Computed values

ScAl7N8 (Cm), interstitial Ru, an ordered alloy | HSE06 (remark: a lower state may be missing; this method missed its lab check on levels) | zero-phonon line energy E_ZPL for capture of a hole by the defect with charge +1: 3.27 eV | relaxation energy for hole capture in charge state +1: 1.56 eV | peak emission energy E_em for hole capture at charge +1 (if radiative): 1.71 eV | PL band width W(300 K) for hole capture by the +1 state: 0.74 eV